DFT results

wurtzite gallium(III) nitride, +1.5% biaxial strain in the (0001) plane, other dimensions held
functional: r2SCAN+D3(BJ)-ATM
lowest optical phonon at the zone centre (negative if imaginary): 143.9 cm⁻¹
mean electronic relative permittivity: 5.528
long-wavelength refractive index (mean over directions): 2.351
measured: unstrained GaN (hexagonal, P63mc): electronic permittivity 5.35 (298 K); unstrained GaN (wurtzite, P63mc): refractive index 2.5 (298 K, near band gap energy)

Co₂Ni₂Ru (R-3m)
functional: PET-OMat-S (machine-learned potential)
remark: not the ground state
lowest optical phonon at the zone centre (negative if imaginary): 88.06 cm⁻¹